DFT results

compound; symmetry; case; functional; result
triclinic Cl5 Ga1 Nb1 O1; P-1; -; DFT-r2SCAN; net magnetic moment 0.00 μB/atom
orthorhombic Ca1 O6 Sr1 Ti2; Pmn2_1; no spin; r²SCAN+rVV10; formation energy -3.51 eV/atom
tetragonal Ca1 I2 Li2 Te1; I4/mmm; -; DFT-HSE06; calculated least direct gap 3.17 eV
monoclinic ordered Sn0.5Ge0.5I2; P2/m; -; HSE06+D3; calculated band gap 2.26 eV
cubic Cs1 F3; Pa-3; -; DFT-r2SCAN; calculated Kane energy of the transition across the least direct gap 0.00 eV
inverse perovskite LiSrH3; Pm-3m; -; DFT-r2SCAN; net magnetic moment 0.00 μB/atom
cubic C1 Rh3 Y1; Pm-3m; -; r²SCAN, from the optical spectrum; plasma energy of the free electrons 1.97 eV
hexagonal Ge1 H2 Rh1 Y1; P6_3/mmc; -; phonons alone in r²SCAN, at 300 K; mean free path of electrons at 300 K in r2SCAN 3.4 nm